First-principles data

fluorinated α-Al2O3(0001) with 10.2 F/nm², reaction Al* + 3 F* + C2H6(g) → Al vacancy + AlF2(C2H5)(g) + HF(g) at a top Al atom (originally bonded to 3 F and 3 O), rebuilt surface, 1.37 nm² simulation cell
functional: rev-vdW-DF2//r2SCAN+rVV10
remark: r2SCAN+rVV10 missed its lab check on which materials etch; the starting site has a lower form; the surface has many rebuilt forms, and lower ones may exist
overall energy of reaction per atom etched: 5.78 eV